Computed values

At the DFT (r2SCAN) level, an N vacancy with added F near the interface of SiO2 on the polar faces of GaN (1.3 Å into the GaN from interface 1, the Ga face, (0001), of GaN against SiO2) (remark: one site in one model; the defect moves or rebonds away from this site; includes a wider rearrangement of the stack; its rebonding leaves an atom further out short of a bond; its depth differs with its charge; not checked against measurements) shows a binding energy (positive if bound) relative to interstitial F 4.9 Å into the GaN (Fermi level at mid-gap of GaN) of 3.55 eV.